DFT results

α-cristobalite SiO2(101) with 4.9 single silanols per nm², band of the Si-O stretch of O bonded to Ru and Si (mixed with the Si-O stretch of OH bonded to Si; one mode per cell) at the reacting site after the step O-Ru(C5H5)* + HCOOH → O-Ru(O2CH)* + CpH (earlier: RuCp2 binds at O-H and loses Cp as CpH), 1.6 nm² cell by r²SCAN+rVV10 (remark: not checked against measurements; the product may have lower forms) → infrared intensity (per cell, field normal to the surface) 300 km/mol